According to PBE with spin-orbit coupling in second variation, L10 FeNi (#123) has a PBE orbital magnetic moment of the most magnetic atom of 0.054 μ_B.
At the PBE with spin-orbit coupling in second variation level, HfMnP (#62) shows a PBE orbital magnetic moment of the most magnetic atom of 0.060 μ_B.
At the PBE with spin-orbit coupling in second variation level, LuCo2 (#141) shows a PBE orbital magnetic moment of the most magnetic atom of 0.094 μ_B.